{"formula": "CH2 adsorbed on Si-terminated MnP-type RhSi(011) (axes b < a < c)", "xc": "r²SCAN+rVV10//rev-vdW-DF2", "remark": "the same calculation in rev-vdW-DF2 missed its lab check", "energy of formation from CH4(g) and H2(g) [eV]": 0.94}
{"formula": "CH3O adsorbed on Mo(111)", "xc": "rev-vdW-DF2", "remark": "this method missed its lab check", "ΔE_form with CH4, H2O and H2 gases as the energy reference [eV]": -0.29}
{"formula": "CH2CH adsorbed on Si-terminated ZrSi2(021) (axes c < a < b)", "xc": "optB88-vdW//rev-vdW-DF2", "remark": "the same calculation in rev-vdW-DF2 missed its lab check", "energy of formation from CH4(g) and H2(g) [eV]": 1.32}
{"formula": "Si-terminated TiSi(210) (lattice constants b < c < a) with adsorbed SiClN(CH3)2", "xc": "optB88-vdW//rev-vdW-DF2", "remark": "the same calculation in rev-vdW-DF2 missed its lab check", "formation energy relative to CH4(g), NH3(g), SiH4(g), HCl(g) and H2(g) [eV]": -0.74}
{"formula": "oxygen interstitial (O_i) in a-In-Ga-Zn-O with In:Ga:Zn = 4:1:1", "case": "at a site where it rests at charge 0 as a peroxide ion, with O bonded to Zn at 2.04 Å, In at 2.20 Å, In at 2.46 Å, and O bonded to In at 2.10 Å, In at 2.35 Å, Fermi level at the conduction band minimum, against ½O2", "xc": "HSE06 (relaxed in HSE06)", "remark": "a learned potential made the glass; not checked against measurements, and a related check on crystals missed; one site in one model", "energy of formation for charge state 0 [eV]": 1.05, "energy of formation for charge state -1 [eV]": 0.74, "energy of formation for charge state -2 [eV]": -0.50}
{"formula": "CH2CH(ads) on the mixed Si–Ti termination of C54-TiSi2(131) (unit cell edges a < b < c)", "xc": "rev-vdW-DF2", "remark": "this method missed its lab check", "energy of formation from CH4(g) and H2(g) [eV]": 1.24}
{"formula": "V_OH defect (one H inside an O vacancy) in amorphous InGaZnO4", "case": "mean over 3 sites with 2 In + 1 Ga + 1 Zn around the site, Fermi level at the conduction band minimum, against ½O2 and ½H2", "xc": "DFT-HSE06", "remark": "a learned potential made the glass; not checked against measurements", "energy of formation for charge state +1 [eV]": 3.26}
{"formula": "atomic C adsorbed on Si-terminated NbSi2(10-12)", "xc": "r²SCAN+rVV10//rev-vdW-DF2", "remark": "the same calculation in rev-vdW-DF2 missed its lab check", "energy of formation from CH4(g) and H2(g) [eV]": 2.01}